Simulation summary

At the r2SCAN+SOC level, ordered Hf₀.₅Ti₁.₅CAs (space group P3m1) shows a DOS near EF (about ±0.2 eV) of 0.628 states/eV per atom. At the rVV10 level, ZrSc₄Mg(101) (space group P4/mmm) (12.4 Å film) shows a DOS near EF (about ±0.2 eV) of 1.639 states/eV per atom. According to HISS, a slab cut parallel to the (110) plane of FeSi (about 14 Å thick, with Os for the outermost Fe) has a DOS near EF (about ±0.2 eV) of 0.158 states/eV per atom. At the r2SCAN level, Zn₅Zr₄Ca(101) (space group P4/mmm) (6.6 Å film) shows a DOS near EF (about ±0.2 eV) of 1.056 states/eV per atom. According to r2SCAN+SOC, Pt₅Rh₂Mo₂ (space group C2/m) has a DOS near EF (about ±0.2 eV) of 0.834 states/eV per atom. According to r2SCAN, a slab cut parallel to the (010) plane of Ni₃Pt₃Co (about 7 Å thick (on the ordered crystal's own axes), with Pd for the outermost Pt) has a DOS near EF (about ±0.2 eV) of 0.965 states/eV per atom, a spin polarisation near the Fermi level of -65.14 % and a highest spin magnetic moment among all atomic sites of 2.139 μB. According to HSE06, NiIr₂(010) (space group Immm) (12.9 Å film) has a DOS near EF (about ±0.2 eV) of 0.767 states/eV per atom. At the BEEF-vdW level, the (010) surface of Pt5NiGeSi2 (space group Amm2) (11.5 Å film) shows a DOS near EF (about ±0.2 eV) of 0.269 states/eV per atom.